Within hybrid DFT (HSE06), Pb₂AgLiBr₆ in R3 is found to have a computed band gap E_g of 4.1 eV.
Au₈Rh in I4/mmm was studied in DFT (r2SCAN), where its volume-normalized absorption cross section of a small nanosphere in water (400–700 nm) equals 21 μm²/μm³ and its volume-normalized absorption cross section of a small nanosphere in water (700–1350 nm) equals 3.5 μm²/μm³.
Tl₂KCsTe₂ in P3̄m1 was studied in r2SCAN+rVV10, where its computed lowest direct bandgap including spin-orbit interaction equals 1.46 eV.
Within r2SCAN + SOC, FrCu3SeS in P3m1 is found to have a spin-splitting energy ΔE (VB) of 0.00 meV, a spin-orbit-induced spin splitting in the conduction band of 0.00 meV and a coefficient α of the linear-in-k spin splitting in the conduction band of 0.12 eV Å.